titanium orthosilicate (No. 82) | MS-B86bl | E_f -2.84 eV/atom